LDA predicts that V3Sb2 (space group R-3m) has a ΔEf of -0.15 eV atom⁻¹.
SevenNet-0 (machine-learned potential) predicts that a sheet of CrPS4 has a ΔEf of -0.46 eV atom⁻¹.
r²SCAN gives ordered ZnTe0.25S0.25Se0.5 (space group Cm, no. 8) a ΔEf of -0.78 eV atom⁻¹.
r²SCAN gives HgSiN2 (space group P3m1, no. 156) (remark: doubtful: it includes the strain energy of another functional's geometry) a ΔEf of 0.17 eV atom⁻¹.
revPBE predicts that TiMoCo2Si2 (space group Pmn2_1, no. 31) (remark: doubtful: it includes the strain energy of another functional's geometry) has a ΔEf of -0.65 eV atom⁻¹.
PBE predicts that ordered Hf0.5Zr0.5SiO4 (space group I-4m2, no. 119) (remark: doubtful: it includes the strain energy of another functional's geometry) has a ΔEf of -3.09 eV atom⁻¹.
PET-OMat-S (machine-learned potential) predicts that In2Al4As3P3 (space group P3m1, no. 156) has a ΔEf of -0.40 eV atom⁻¹.
MS2 predicts that AlBNP (space group P3m1, no. 156) (remark: doubtful: it includes the strain energy of another functional's geometry) has a ΔEf of -0.88 eV atom⁻¹.